Simulation summary

Compound; Symmetry; Functional; Hole mass (harmonic mean over directions) [m_e]
HgZn3S3Se; P3m1, no. 156; GGA-PBEsol; 0.325